According to PET-OMat, harmonic, on a structure that the potential relaxed and DFT didn't, GdFe₂H₆ [Fm3̄m] (element: H) has an rms displacement of H along one axis at 298 K from a machine-learned potential of 0.196 Å.

At the PET-MAD, harmonic, on a structure that the potential relaxed and DFT didn't level, LiTaH4 [R-3m] (element: H) shows an rms displacement of H along one axis at 298 K from a machine-learned potential of 0.137 Å.